crystal, system, method, remark, quadrupole coupling C_Q of ⁷¹Ga [MHz]
amorphous InGaZnO4 quenched at 270 K/ps, "Ga atom (bonded to 4 O at 1.83 to 1.89 Å) (the higher in coupling of 2 such), melt-quench model no. 4, without defects", HSE06 on r2SCAN geometries, such values missed their lab check; a learned potential made the glass, 14.2